Calculated properties

The reaction Ru(tmm)(CO)3 → Ru(tmm)(CO)2* + CO (Ru(tmm)(CO)3 = tricarbonyl(trimethylenemethane)ruthenium) at a full inhibitor layer of (dimethylamino)trimethylsilane (bound by SiMe3(NMe2) + H* → SiC3H9* + C2H7N; 2.8 per nm²) on amorphous SiO2 with 4.1 OH per nm² (1.45 nm² cell, gas at 10 Pa) was studied in transition-state theory on ωB97M-V//r2SCAN+rVV10 (remark: not checked against measurements; from a constrained structure, not a true saddle; one patch of a glass that a learned potential made; the slab has a lower form; with estimated vibrations), where its Arrhenius activation energy for reaction from the adsorbed state (250 °C) equals 2.85 eV, its log10(k/s⁻¹) from the adsorbed state at 250 °C equals -15.6 and its lg of the reactive collision probability at the surface at 250 °C equals -28.5. The reaction N-H* + HfCl4 → N-HfCl3* + HCl at a full inhibitor layer of HCOOH (bound by HCOOH + NH2* → CHO2* + NH3; 4.3 per nm²) on amorphous Si₃N₄, surface groups: 4.3 NH₂/nm² + 4.3 NH/nm² (1.16 nm² periodic slab, gas held at 10 Pa) was studied in transition-state theory on ωB97M-V//r2SCAN+rVV10 (remark: not checked against measurements; its edge-sharing tetrahedra may be unusually reactive; one patch of a glass that a learned potential made; the slab has a lower form; with estimated vibrations), where its Arrhenius activation energy for reaction from the adsorbed state (250 °C) equals 2.00 eV, its log10(k/s⁻¹) from the adsorbed state at 250 °C equals -6.1 and its lg of the reactive collision probability at the surface at 250 °C equals -6.1.